Calculated properties

crystal & system & theory & Si-C internuclear distance across the new bond in the optimized product structure [angstrom] & Cl-Si internuclear distance across the new bond in the optimized product structure [angstrom] \\
\hline
bilayer-stepped 4H-SiC(000-1), otherwise H-saturated & reaction SiCl4(g) → SiCl3* + Cl* (dissociative adsorption; SiCl3 goes to the C atom and Cl to the Si atom) at an atom of a step's edge and the lower terrace's nearest (bare Si and bare C), surface cell area 2.62 nm² & r²SCAN+rVV10 & 2.12 & 2.10 \\